Computed values

Formula & Space group & Case & Theory & Remark & Result \\
\hline
trigonal Mn$_2$FeC$_6$As$_6$ & P$\bar{3}$1m, no. 162 & - & r2SCAN & - & lowest q = 0 optical phonon frequency ν$_{opt}$ (minus sign if imaginary) 35.61 cm-1 \\
monoclinic K$_3$RbGe$_2$As$_4$ & Cm, no. 8 & +2% uniaxial strain along [100], other dimensions held & DD-r2SCANH & - & theoretical lowest direct band-gap energy E$_{dir}$ 2.178 eV \\
cubic ScHfIrAg & F$\bar{4}$3m, no. 216 & - & PBEsol & - & V/N 18 Å³ per atom \\
Ba3OS2 & P-3m1 & - & r2SCAN & - & electron effective mass m* 0.47 m₀ \\
trigonal GaAl$_2$As$_3$ & P3m1, no. 156 & -1% biaxial strain in the (10-10) plane & r2SCAN & without LO-TO splitting & top zone-centre optical mode 384 cm-1 \\
costibite (CoSbS) & - & - & r2SCAN & - & DOS near E$_F$ (about ±0.2 eV) 0.068 states/eV per atom \\
tetragonal RuAu & P4/nmm, no. 129 & - & PET-OMat-S (machine-learned potential) & - & VRH shear modulus G 58.58 GPa; E$_{VRH}$ 158.4 GPa; stiffness matrix element C11 321.5 GPa; stiffness matrix element C12 114.7 GPa; stiffness matrix element C13 135.9 GPa; stiffness matrix element C33 215.9 GPa \\
trigonal NbSnSSe$_3$ & P3m1, no. 156 & - & r2SCAN+rVV10 & - & V/N 24 Å³ per atom \\
rhombohedral Ir$_4$Cu$_3$ & R3, no. 146 & at 20 GPa & HSE06 & without LO-TO splitting & top zone-centre optical mode 259 cm-1 \\
monoclinic AsSO$_3$F & P2$_1$/m, no. 11 & - & PBEsol & - & lowest q = 0 optical phonon frequency ν$_{opt}$ (minus sign if imaginary) -101.2 cm-1; ⟨ε$_∞$⟩ 3.144; n$_∞$ (orientational average) 1.773 \\
W3Mo2C5 & P-6m2 & - & r2SCAN & - & unit cell dimension a 2.912 angstrom; c-axis lattice parameter 14.15 angstrom; ρ 12.84 g/cm^3; average nearest-neighbor distance ⟨d$_{NN}$⟩ 2.197 angstrom \\
orthorhombic Cs$_2$PbSb$_2$ & Ibam, no. 72 & - & LDA & - & highest zone-center phonon frequency of the computed cell 151.8 cm-1 \\
monoclinic Mg$_3$Zn$_3$GeS$_8$ & C2/m, no. 12 & - & SevenNet-0 (machine-learned potential) & - & lowest q = 0 optical phonon frequency ν$_{opt}$ (minus sign if imaginary) 39.99 cm-1 \\
SrPdH4 & Immm & - & r2SCAN & - & theoretical band-gap energy 1.9 eV \\
orthorhombic MgHg$_2$SSe$_2$ & Cmc2$_1$, no. 36 & - & PET-OMat-S (machine-learned potential) & - & V/N 28 Å³ per atom \\
monoclinic CsRbHOI & Cm, no. 8 & - & PBEsol & - & formation enthalpy -1.4 eV per atom \\